First-principles data

Crystal	Symmetry	Case	Theory	Surface energy [J m-2]
Sc-Ni-In compound Sc12Ni5In	Immm	(101) face, without spin polarization	DFT-r2SCAN	1.41
ordered Ta0.25Nb0.75Mn2Sn(210) surface	Pm-3m	-	DFT-PBEsol	2.15
scandium zirconium tantalum carbide (Sc2Zr2Ta7C9)	P-1	(113) face	DFT-r2SCAN	1.85
cadmium thallium bismuth arsenide (Cd4TlBiAs4)	P2/m	(11-1) face	DFT-r2SCAN	0.33